Simulation summary

intermetallic V₃Pd₂Pt (space group P4/mmm) was studied in rSCAN, where its enthalpy of formation equals -0.33 eV atom⁻¹.
Mn₂GeAl (space group P4/mmm) was studied in optB86b-vdW, where its enthalpy of formation equals -0.10 eV atom⁻¹.
intermetallic LaAu₄In₃ (space group P4/mmm) was studied in LDA (remark: doubtful: it includes the strain energy of another functional's geometry), where its enthalpy of formation equals -0.36 eV atom⁻¹.
BiFeLaBaO₆ (space group Cm) was studied in GGA-PBEsol, where its enthalpy of formation equals -2.15 eV atom⁻¹.
Within PET-OMat-S (machine-learned potential), Pd4Zn5 (space group I4/mmm) is found to have an enthalpy of formation of -0.40 eV atom⁻¹.
Within vdW-DF-cx, Y2CoMnO6 (space group R-3) (remark: doubtful: it includes the strain energy of another functional's geometry) is found to have an enthalpy of formation of -2.66 eV atom⁻¹.
Within PET-OMat-S (machine-learned potential), silver mercury indium telluride (AgHgInTe₃) (space group Cm) (Cm atomic arrangement with 57% mixed pairs) is found to have an enthalpy of formation of -0.24 eV atom⁻¹.
Within rMS-RPBEl, intermetallic YReNi₄ (space group F-43m) is found to have an enthalpy of formation of 0.05 eV atom⁻¹.
Within r²SCAN, zinc lead oxide (ZnPbO₃) (space group R32) (R32 atomic arrangement with 57% mixed pairs) is found to have an enthalpy of formation of -1.21 eV atom⁻¹.
CrFBr2 (space group Immm) was studied in TM (remark: doubtful: it includes the strain energy of another functional's geometry), where its enthalpy of formation equals -1.60 eV atom⁻¹.
Within SOGGA11, Lu3NbO7 (space group Pnma) is found to have an enthalpy of formation of -2.88 eV atom⁻¹.
Within GGA-PBEsol, intermetallic Ta₄Ag (space group I4/m) is found to have an enthalpy of formation of 0.18 eV atom⁻¹.
Within AM05, Pb₂Ge₃C (space group Cm) (remark: doubtful: it includes the strain energy of another functional's geometry) is found to have an enthalpy of formation of 0.61 eV atom⁻¹.
Within SevenNet-0 (machine-learned potential), Co3AuN (space group P-4m2) (remark: not the ground state) is found to have an enthalpy of formation of 0.11 eV atom⁻¹.
BiIn₂Ni₂Pd₂Sb (space group Pm) was studied in r²SCAN, where its enthalpy of formation equals -0.26 eV atom⁻¹.
intermetallic Ti₅Fe₄Ni (space group P4/mmm) was studied in r2SCAN+rVV10, where its enthalpy of formation equals -0.25 eV atom⁻¹.